Crystal & Symmetry & Case & Method & Remark & Result \\
\hline
CuAl2 & I4/mcm & randomly placed Zr atoms on Al sites, 6.2 per 100 lattice sites, or 9% of the Al sites, atoms at rest, averaged over directions & r²SCAN + Kubo-Greenwood on PBEsol geometries & many defects may have changed form on relaxing; not fully relaxed & residual electrical resistivity 70.5 μΩ cm; residual resistivity per unit defect concentration 11 μΩ cm per % of sites \\
RuAl (ruthenium monoaluminide) & Pm-3m & antisite disorder, Bragg–Williams S = 0.75 (1 perfect order, 0 complete disorder), ferromagnetic initial moments, no thermal vibrations, orientationally averaged, spin-up and spin-down channels conducting in parallel & r²SCAN + Kubo-Greenwood on PBEsol geometries & not checked against measurements; spin mixing could raise it; some moments ended antiparallel, which may not be the lowest order; this functional tends to overestimate metals' moments & residual electrical resistivity 173 μΩ cm \\